compound & symmetry & system & method & remark & result \\
\hline
chondrodite (Mg$_{5}$Si$_{2}$O$_{8}$F$_{2}$) & - & (10$\bar{2}$) facet, F-terminated, with Mg beneath, from the bulk band edges & r²SCAN & - & conduction band minimum below the vacuum level 0.72 eV \\
In$_{0.75}$Ga$_{0.25}$Se & #187 & substitutionally disordered alloy & r2SCAN+rVV10 & - & average NN distance d(In–In) 2.77 Å; avg. NN spacing (In–Ga) 2.63 Å; avg. NN spacing (In–Se) 2.64 Å; average NN distance d(Ga–Ga) 2.48 Å; avg. NN spacing (Ga–Se) 2.47 Å \\
alpha-Al$_{2}$O$_{3}$ & #167 & (Hf$_{Al}$–N$_{O}$) defect complex & PBE0 & - & metastable (3+/2+) charge transition level above the VBM 0.80 eV \\
tetragonal double perovskite Sr$_{2}$CaWO$_{6}$ & - & self-localized hole & r²SCAN & The perfect crystal gains by a distortion that a defect or a carrier set off in another calculation, so it is probably unstable at 0 K, and these numbers are for the undistorted form & stabilisation energy of the self-trapped state 0.90 eV; E$_{t}$ − E$_{v}$ 2.42 eV; strain energy of the distorted lattice 1.46 eV \\